Si–N bond-breaking reaction between HF and Si(NH2)2-NH in the Si3N4 model ring Si(NH2)2NH(SiH2NH)3 under aqueous conditions, 3 additional explicit waters, etchant concentration 1 mol/L, associative mechanism, alternative to the lowest-energy path located; ωB97M-V/C-PCM//B3LYP-D4 (remark: this method missed its lab check; ωB97M-V's Si-N barriers are far below those from measured etch rates); ΔG‡ at 25 °C (maximum rise in G from the reactants or any prior minimum) 62.0 kJ mol⁻¹
Ge-O bond-breaking step in wet etching of GeO2 (modeled by the Ge(OH)F2-OGe(OH)3 cluster) by liquid water, extra explicit H2O: 3, medium: pure water, mechanism: associative; r2SCAN-D4/SMD//B3LYP-D4 (remark: this method missed its lab check); ΔG‡ at 25 °C (maximum rise in G from the reactants or any prior on- or off-path minimum) 26.5 kJ mol⁻¹; per-bond log10 TST rate (rate in s⁻¹) in water alone at T = 25 °C 8.2
HF2⁻-induced Si–C bond scission in Si(CH3)3–CH3 (low-k OSG cluster model) in aqueous solution, 3 additional explicit water molecules, 1 M etchant, direct pathway without an adduct, not the lowest path found; r2SCAN-D4/SMD//B3LYP-D4 (remark: this method missed its lab check); ΔG‡ at 25 °C (maximum rise in G from the reactants or any prior minimum) 194.3 kJ mol⁻¹
aqueous-phase reaction of F⁻/NH4⁺ with the low-k OSG model cluster Si(CH3)3–OSiH3 that breaks the Si–O bond, associative reaction path, 1 M etchant as a preformed complex, 3 added explicit waters; PBE0-D3(BJ)/SMD//B3LYP-D4 (remark: this method missed its lab check); ΔG‡ at 25 °C (maximum rise in G from the reactants or any prior minimum) 87.3 kJ mol⁻¹; log₁₀(k_TST/s⁻¹) per bond (25 °C, [preassociated etchant] = 1 M) -2.5